Calculated properties

## InGaZnO4 (R3m) with Ge on 11.1% of the Ga sites (1.4×10²¹ cm⁻³), crystal with Ga and Zn in separate layers, periodic array of neutral dopants, at the undoped r2SCAN lattice, site symmetry m
r²SCAN results
remark: not checked against measurements; the cell's shape limits the site symmetry
mean nearest-neighbour distance of germanium: 1.860 angstrom
shortest distance from Ge to an atom in its first coordination shell: 1.835 angstrom
largest distance from Ge to a nearest neighbor: 1.909 angstrom
displacement of the Ge atom from its ideal lattice site: 0.01 angstrom
mean NN distance dNN of the replaced atom (undoped host): 1.932 angstrom

## heavily doped InP (F-43m) with 3.12% substitution of In by Ge ([Ge] = 6.1×10²⁰ cm⁻³), neutral impurity centers of point symmetry -43m, periodically repeated, lattice vectors from the r2SCAN+rVV10 pristine crystal
r²SCAN results
remark: not checked against measurements
mean nearest-neighbour distance of germanium: 2.439 angstrom
displacement of the Ge atom from its ideal lattice site: 0.00 angstrom
mean NN distance dNN of the replaced atom (undoped host): 2.549 angstrom